Relaxed structures from a DFT study of In on B's site at the B core of the 30° Shockley partial in BP (F-43m)

They can include metastable forms and reference structures, such as a clean host or a free molecule. Learned potentials proposed many of the starting structures, and made any amorphous part.

The defect in the perfect supercell (B287InP288), relaxed in r2SCAN:
576
Lattice="16.6672 -15.714 0 16.6672 15.714 0 0 0 12.8304" pbc="T T T"
P 16.668 -13.747 0.001
B 18.518 -13.096 0.001
P 12.963 -11.123 0.001
P 18.514 -11.133 0.001
B 14.815 -10.472 0
B 20.364 -10.483 0.001
P 9.259 -8.508 0
P 14.812 -8.509 0
P 20.358 -8.518 0.003
B 11.111 -7.854 0
B 16.663 -7.857 0
B 22.207 -7.866 0.005
P 11.11 -5.891 0
P 16.659 -5.893 0
P 22.16 -5.892 0.034
B 7.41 -5.236 0
B 12.961 -5.238 0
B 18.507 -5.238 0.002
B 23.988 -5.242 0.04
P 7.409 -3.273 0
P 12.962 -3.275 0
P 18.513 -3.274 0.001
P 24.064 -3.266 0
P 29.637 -3.267 0.006
B 3.707 -2.619 0
B 9.26 -2.62 0
B 14.814 -2.622 0
B 20.364 -2.617 0.001
B 25.901 -2.536 0.04
P 3.705 -0.656 0
P 9.26 -0.657 0
P 14.816 -0.659 0
P 20.368 -0.653 0.001
P 25.905 -0.596 0.034
P 31.489 -0.646 0.001
B 0.005 0.003 0.002
B 5.556 -0.003 0
B 11.112 -0.004 0
B 16.667 -0.002 0
B 22.219 0.006 0.001
B 27.781 0.019 0.005
P 5.553 1.959 0
P 11.113 1.959 0
P 16.669 1.961 0
P 22.221 1.97 0
P 27.779 1.979 0.003
B 7.407 2.611 0.001
B 12.967 2.609 -0.001
B 18.52 2.618 0
B 24.071 2.631 0.002
B 29.633 2.63 0.001
P 7.402 4.573 0.001
P 12.97 4.57 0.003
P 18.522 4.582 0
P 24.073 4.592 0
B 9.259 5.229 0.002
B 14.82 5.231 0.001
B 20.372 5.24 0
B 25.926 5.244 0
P 9.255 7.193 0.006
P 14.824 7.196 0.002
P 20.375 7.203 0
B 11.143 7.782 0.048
B 16.675 7.855 0.001
B 22.225 7.86 0
P 16.681 9.82 0.003
P 22.227 9.823 0
B 13.044 10.472 0.048
B 18.529 10.476 -0.001
P 18.523 12.44 0
B 14.822 13.099 0.002
P 11.284 9.699 0.281
B 15.741 -13.093 1.605
P 15.739 -11.129 1.605
P 21.294 -11.134 1.605
B 12.036 -10.47 1.605
B 17.589 -10.477 1.605
P 12.036 -8.508 1.604
P 17.585 -8.514 1.605
P 23.142 -8.517 1.606
B 8.334 -7.853 1.603
B 13.887 -7.855 1.604
B 19.434 -7.859 1.607
P 8.335 -5.891 1.603
P 13.885 -5.892 1.604
P 19.417 -5.894 1.615
P 24.995 -5.9 1.607
B 10.185 -5.237 1.603
B 15.735 -5.239 1.605
B 21.253 -5.238 1.624
P 4.633 -3.273 1.603
P 10.186 -3.274 1.603
P 15.738 -3.276 1.604
P 21.285 -3.272 1.608
P 26.857 -3.266 1.607
B 6.484 -2.619 1.604
B 12.037 -2.621 1.603
B 17.589 -2.62 1.604
B 23.141 -2.614 1.606
B 28.709 -2.612 1.608
P 0.931 -0.653 1.605
P 6.483 -0.657 1.604
P 12.038 -0.658 1.603
P 17.592 -0.656 1.604
P 23.143 -0.645 1.607
P 28.706 -0.646 1.606
B 2.781 0.001 1.605
B 8.334 -0.004 1.604
B 13.891 -0.006 1.603
B 19.443 0.001 1.604
B 24.986 0.042 1.624
B 30.559 0.005 1.605
P 2.778 1.964 1.604
P 8.334 1.958 1.605
P 13.893 1.956 1.604
P 19.445 1.965 1.604
P 24.992 1.992 1.615
P 30.557 1.969 1.605
B 4.629 2.617 1.604
B 10.186 2.61 1.605
B 15.744 2.614 1.604
B 21.296 2.623 1.604
B 26.85 2.631 1.607
P 10.188 4.572 1.608
P 15.746 4.578 1.604
P 21.298 4.586 1.604
P 26.852 4.592 1.605
B 6.479 5.233 1.605
B 12.053 5.197 1.624
B 17.597 5.236 1.604
B 23.148 5.245 1.604
P 12.06 7.141 1.632
P 17.6 7.2 1.604
P 23.15 7.207 1.603
B 8.329 7.85 1.608
B 13.904 7.846 1.611
B 19.451 7.857 1.604
P 13.954 9.821 1.632
P 19.454 9.822 1.604
B 15.785 10.475 1.624
B 21.303 10.478 1.603
P 15.753 12.441 1.608
B 17.601 13.098 1.605
B 26.859 -5.243 1.678
P 16.667 -13.748 3.208
B 18.519 -13.095 3.208
P 12.961 -11.127 3.208
P 18.517 -11.132 3.208
B 14.812 -10.475 3.208
B 20.368 -10.478 3.208
P 9.259 -8.507 3.208
P 14.81 -8.511 3.208
P 20.365 -8.514 3.208
B 11.11 -7.854 3.208
B 16.66 -7.858 3.209
B 22.217 -7.859 3.209
P 11.109 -5.891 3.207
P 16.654 -5.894 3.211
P 22.211 -5.894 3.209
B 7.411 -5.236 3.207
B 12.959 -5.238 3.207
B 18.5 -5.239 3.214
B 24.067 -5.239 3.208
P 7.41 -3.274 3.207
P 12.961 -3.275 3.207
P 18.512 -3.274 3.209
P 24.072 -3.272 3.207
P 29.636 -3.272 3.21
B 3.709 -2.618 3.208
B 9.261 -2.62 3.208
B 14.813 -2.623 3.207
B 20.364 -2.616 3.21
B 25.925 -2.612 3.208
P 3.707 -0.654 3.208
P 9.261 -0.658 3.208
P 14.816 -0.661 3.206
P 20.366 -0.652 3.209
P 31.485 -0.652 3.208
P 25.923 -0.643 3.209
B 0.003 0.002 3.208
B 5.558 -0.001 3.208
B 11.112 -0.006 3.208
B 16.666 -0.003 3.207
B 22.217 0.005 3.21
B 27.778 0.007 3.209
P 5.556 1.962 3.208
P 11.114 1.956 3.209
P 16.669 1.96 3.207
P 22.22 1.971 3.209
P 27.777 1.971 3.209
B 7.408 2.615 3.208
B 12.971 2.599 3.214
B 18.52 2.618 3.207
B 24.068 2.638 3.214
B 29.63 2.623 3.208
P 7.407 4.579 3.208
P 12.975 4.555 3.218
P 18.523 4.582 3.207
P 24.071 4.596 3.211
B 9.26 5.231 3.209
B 14.823 5.228 3.211
B 20.373 5.24 3.207
B 25.925 5.245 3.209
P 9.26 7.196 3.21
P 14.828 7.193 3.212
P 20.376 7.203 3.207
B 11.116 7.845 3.213
B 16.68 7.854 3.211
B 22.226 7.862 3.207
P 11.112 9.821 3.248
P 16.697 9.82 3.218
P 22.229 9.824 3.206
B 12.976 10.476 3.213
B 18.54 10.476 3.214
P 18.527 12.441 3.209
B 14.822 13.097 3.209
B 15.741 -13.094 4.811
P 15.739 -11.13 4.811
P 21.295 -11.132 4.811
B 12.035 -10.473 4.811
B 17.59 -10.476 4.811
P 12.034 -8.509 4.811
P 17.588 -8.513 4.811
P 23.145 -8.514 4.811
B 8.334 -7.852 4.811
B 13.885 -7.856 4.811
B 19.439 -7.858 4.811
P 8.335 -5.89 4.811
P 13.881 -5.893 4.811
P 19.434 -5.894 4.811
P 24.998 -5.895 4.811
B 10.185 -5.237 4.811
B 15.728 -5.239 4.811
B 21.288 -5.238 4.811
B 26.854 -5.239 4.811
P 4.636 -3.273 4.811
P 10.185 -3.275 4.811
P 15.736 -3.276 4.811
P 21.292 -3.273 4.811
P 26.853 -3.271 4.811
B 6.485 -2.619 4.811
B 12.037 -2.622 4.811
B 17.587 -2.619 4.811
B 23.146 -2.617 4.811
B 28.707 -2.615 4.811
P 0.929 -0.653 4.811
P 6.484 -0.655 4.811
P 12.039 -0.66 4.811
P 17.59 -0.656 4.811
P 23.146 -0.651 4.811
P 28.705 -0.65 4.811
B 2.78 0.001 4.811
B 8.335 -0.003 4.811
B 13.893 -0.012 4.811
B 19.441 0.002 4.811
B 24.997 0.009 4.811
B 30.558 0.003 4.811
P 13.897 1.945 4.811
P 2.778 1.964 4.811
P 8.335 1.96 4.811
P 19.444 1.966 4.811
P 24.997 1.975 4.811
P 30.556 1.967 4.811
B 4.63 2.618 4.811
B 10.188 2.612 4.811
B 15.745 2.611 4.811
B 21.294 2.624 4.811
B 26.851 2.626 4.811
P 10.188 4.576 4.811
P 15.75 4.574 4.811
P 21.297 4.588 4.811
P 26.851 4.589 4.811
B 6.48 5.235 4.811
B 12.044 5.223 4.811
B 17.6 5.234 4.811
B 23.146 5.25 4.811
P 12.045 7.189 4.811
P 17.605 7.198 4.811
P 23.149 7.21 4.811
B 8.331 7.854 4.811
B 13.897 7.852 4.811
B 19.454 7.857 4.811
P 13.904 9.819 4.811
P 19.465 9.822 4.811
B 15.758 10.476 4.811
B 21.31 10.478 4.811
P 15.749 12.441 4.811
B 17.6 13.096 4.811
P 16.667 -13.748 6.415
B 18.519 -13.095 6.415
P 12.961 -11.127 6.415
P 18.517 -11.132 6.415
B 14.812 -10.475 6.415
B 20.368 -10.478 6.415
P 9.259 -8.507 6.415
P 14.81 -8.511 6.414
P 20.365 -8.514 6.414
B 11.11 -7.854 6.415
B 16.66 -7.858 6.414
B 22.217 -7.859 6.414
P 11.109 -5.891 6.415
P 16.654 -5.894 6.411
P 22.211 -5.894 6.413
B 7.411 -5.236 6.416
B 12.959 -5.238 6.416
B 18.5 -5.239 6.409
B 24.067 -5.239 6.415
P 7.41 -3.274 6.415
P 12.961 -3.275 6.415
P 18.512 -3.274 6.413
P 24.072 -3.272 6.416
P 29.636 -3.272 6.412
B 3.709 -2.618 6.415
B 9.261 -2.62 6.415
B 14.813 -2.623 6.416
B 20.364 -2.616 6.413
B 25.925 -2.612 6.415
P 3.707 -0.654 6.415
P 9.261 -0.658 6.415
P 14.816 -0.661 6.416
P 20.366 -0.652 6.413
P 31.485 -0.652 6.415
P 25.923 -0.643 6.413
B 0.003 0.002 6.415
B 5.558 -0.001 6.415
B 11.112 -0.006 6.415
B 16.666 -0.003 6.416
B 22.217 0.005 6.412
B 27.778 0.007 6.414
P 5.556 1.962 6.415
P 11.114 1.956 6.414
P 16.669 1.96 6.416
P 22.22 1.971 6.413
P 27.777 1.971 6.414
B 7.408 2.615 6.415
B 12.971 2.599 6.409
B 18.52 2.618 6.416
B 24.068 2.638 6.409
B 29.63 2.623 6.415
P 7.407 4.579 6.415
P 12.975 4.555 6.405
P 18.523 4.582 6.416
P 24.071 4.596 6.411
B 9.26 5.231 6.414
B 14.823 5.228 6.412
B 20.373 5.24 6.416
B 25.925 5.245 6.414
P 9.26 7.196 6.412
P 14.828 7.193 6.411
P 20.376 7.203 6.416
B 11.115 7.845 6.409
B 16.68 7.854 6.412
B 22.226 7.862 6.416
P 11.112 9.821 6.375
P 16.697 9.82 6.405
P 22.229 9.824 6.416
B 12.976 10.476 6.409
B 18.54 10.476 6.409
P 18.527 12.441 6.414
B 14.821 13.097 6.414
B 26.859 -5.243 7.945
B 15.741 -13.093 8.018
P 15.739 -11.129 8.018
P 21.294 -11.134 8.018
B 12.036 -10.47 8.018
B 17.589 -10.477 8.018
P 12.036 -8.508 8.018
P 17.585 -8.514 8.017
P 23.142 -8.517 8.017
B 8.334 -7.853 8.019
B 13.887 -7.855 8.018
B 19.434 -7.859 8.016
P 8.335 -5.891 8.02
P 13.885 -5.892 8.019
P 19.417 -5.894 8.008
P 24.995 -5.9 8.016
B 10.185 -5.237 8.02
B 15.735 -5.239 8.018
B 21.253 -5.238 7.999
P 4.633 -3.273 8.019
P 10.186 -3.274 8.019
P 15.738 -3.276 8.019
P 21.285 -3.272 8.015
P 26.857 -3.266 8.016
B 6.484 -2.619 8.019
B 12.037 -2.621 8.019
B 17.589 -2.62 8.018
B 23.141 -2.614 8.016
B 28.709 -2.612 8.015
P 0.931 -0.653 8.018
P 6.483 -0.657 8.019
P 12.038 -0.658 8.019
P 17.592 -0.656 8.019
P 23.143 -0.645 8.015
P 28.706 -0.646 8.017
B 2.781 0.001 8.018
B 8.334 -0.004 8.018
B 13.891 -0.006 8.019
B 19.443 0.001 8.018
B 24.986 0.042 7.999
B 30.559 0.005 8.018
P 2.778 1.964 8.018
P 8.334 1.958 8.018
P 13.893 1.956 8.018
P 19.445 1.965 8.019
P 24.992 1.992 8.008
P 30.557 1.969 8.018
B 4.629 2.617 8.018
B 10.186 2.61 8.017
B 15.744 2.614 8.019
B 21.296 2.623 8.018
B 26.85 2.631 8.016
P 10.188 4.572 8.015
P 15.746 4.578 8.018
P 21.298 4.586 8.019
P 26.852 4.592 8.017
B 6.479 5.233 8.018
B 12.053 5.197 7.999
B 17.597 5.236 8.019
B 23.148 5.245 8.018
P 12.06 7.141 7.99
P 17.6 7.2 8.018
P 23.15 7.207 8.019
B 8.329 7.85 8.015
B 13.904 7.846 8.012
B 19.451 7.858 8.019
P 13.954 9.821 7.99
P 19.454 9.822 8.018
B 15.785 10.475 7.998
B 21.303 10.478 8.019
P 15.753 12.441 8.015
B 17.601 13.098 8.017
P 11.284 9.699 9.342
P 16.668 -13.747 9.622
B 18.518 -13.096 9.622
P 12.963 -11.123 9.622
P 18.514 -11.133 9.621
B 14.815 -10.472 9.622
B 20.364 -10.483 9.621
P 9.259 -8.508 9.623
P 14.812 -8.509 9.622
P 20.358 -8.518 9.62
B 11.111 -7.854 9.623
B 16.663 -7.857 9.622
B 22.207 -7.866 9.617
P 11.11 -5.891 9.623
P 16.659 -5.893 9.622
P 22.16 -5.892 9.589
B 7.41 -5.236 9.623
B 12.961 -5.238 9.623
B 18.507 -5.238 9.621
B 23.988 -5.242 9.582
P 7.409 -3.273 9.623
P 12.962 -3.275 9.623
P 18.513 -3.274 9.622
P 24.064 -3.266 9.623
P 29.637 -3.267 9.616
B 3.707 -2.619 9.623
B 9.26 -2.62 9.623
B 14.814 -2.622 9.623
B 20.364 -2.617 9.621
B 25.901 -2.536 9.583
P 3.705 -0.656 9.623
P 9.26 -0.657 9.623
P 14.816 -0.659 9.623
P 20.368 -0.653 9.622
P 25.905 -0.596 9.589
P 31.489 -0.646 9.621
B 0.005 0.003 9.621
B 5.556 -0.003 9.622
B 11.112 -0.003 9.623
B 16.667 -0.002 9.623
B 22.219 0.006 9.621
B 27.781 0.019 9.618
P 5.553 1.959 9.622
P 11.113 1.959 9.623
P 16.669 1.961 9.623
P 22.221 1.97 9.622
P 27.779 1.979 9.62
B 7.407 2.611 9.621
B 12.967 2.609 9.623
B 18.52 2.618 9.623
B 24.071 2.631 9.621
B 29.634 2.63 9.622
P 7.402 4.573 9.622
P 12.97 4.57 9.62
P 18.522 4.582 9.623
P 24.073 4.592 9.622
B 9.258 5.229 9.621
B 14.82 5.231 9.622
B 20.372 5.24 9.623
B 25.926 5.244 9.622
P 9.255 7.193 9.616
P 14.824 7.196 9.621
P 20.375 7.203 9.623
B 11.143 7.782 9.575
B 16.675 7.855 9.622
B 22.225 7.86 9.623
P 16.681 9.82 9.62
P 22.227 9.823 9.623
B 13.044 10.471 9.575
B 18.529 10.476 9.623
P 18.523 12.44 9.623
B 14.822 13.099 9.621
B 15.75 -13.081 11.227
P 21.279 -11.153 11.226
P 15.744 -11.122 11.226
B 12.037 -10.471 11.226
B 17.593 -10.473 11.226
P 23.109 -8.57 11.226
P 12.036 -8.508 11.226
P 17.589 -8.511 11.226
B 8.334 -7.854 11.226
B 13.887 -7.855 11.226
B 19.439 -7.858 11.227
P 24.66 -6.013 11.226
P 8.335 -5.891 11.226
P 13.886 -5.892 11.226
P 19.43 -5.893 11.227
B 10.185 -5.237 11.226
B 15.735 -5.239 11.227
B 21.276 -5.237 11.227
In 26.847 -5.234 11.226
P 4.633 -3.273 11.226
P 10.186 -3.274 11.226
P 15.738 -3.276 11.227
P 21.288 -3.272 11.226
P 26.852 -2.912 11.227
B 6.484 -2.619 11.226
B 12.037 -2.621 11.226
B 17.589 -2.62 11.227
B 23.139 -2.612 11.226
B 28.753 -2.538 11.227
P 0.927 -0.656 11.226
P 6.483 -0.656 11.226
P 12.038 -0.658 11.226
P 17.592 -0.656 11.226
P 23.144 -0.646 11.226
P 28.745 -0.597 11.226
B 2.776 -0.005 11.226
B 8.334 -0.002 11.226
B 13.891 -0.006 11.226
B 19.443 0.001 11.226
B 24.993 0.02 11.227
B 30.582 0.039 11.226
P 2.772 1.956 11.226
P 8.334 1.96 11.226
P 13.893 1.956 11.226
P 19.445 1.965 11.226
P 24.996 1.98 11.227
P 30.57 1.989 11.227
B 4.62 2.604 11.226
B 10.187 2.615 11.226
B 15.743 2.615 11.226
B 21.296 2.623 11.226
B 26.852 2.628 11.227
P 10.187 4.579 11.226
P 15.745 4.578 11.227
P 21.297 4.586 11.226
P 26.852 4.59 11.227
B 6.454 5.199 11.226
B 12.043 5.227 11.227
B 17.596 5.236 11.226
B 23.148 5.245 11.226
P 12.049 7.191 11.226
P 17.599 7.201 11.226
P 23.15 7.207 11.226
B 8.273 7.784 11.227
B 13.9 7.849 11.226
B 19.45 7.858 11.226
P 13.904 9.813 11.226
P 19.453 9.822 11.226
B 15.752 10.474 11.226
B 21.302 10.477 11.226
P 15.744 12.44 11.226
B 17.596 13.094 11.226
